Simulation summary

polar orthorhombic (Pca21) ZrO2 with Be on 3.12% of the cation sites and compensating vacancies on 1.56% of the O sites, (001) film at 0% biaxial strain, one quasi-random Zr31BeO63 cell, single domain, axis 1 the long one and 3 along the polarization as counted from fluorite
functional: r2SCAN+rVV10
remark: not checked against measurements
elastic constant C44: 80 GPa
elastic constant C55: 72 GPa
elastic constant C66: 113 GPa

clean TiN(100), reaction [C4H4N]* + Ru(tmm)(CO)3 → [C4H4N]Ru(tmm)(CO)2* + CO (Ru(tmm)(CO)3 = tricarbonyl(trimethylenemethane)ruthenium) at a full inhibitor layer of pyrrole (bound by pyrrole → C4H4N* + ½ H2; 3.9 per nm²), 1.78 nm² cell
functional: rev-vdW-DF2//r2SCAN+rVV10
remark: not checked against measurements; other bonds change too
reaction energy (from the separated reactants to the adsorbed products): 0.81 eV
reaction energy (from the separated reactants to the separated products): 0.97 eV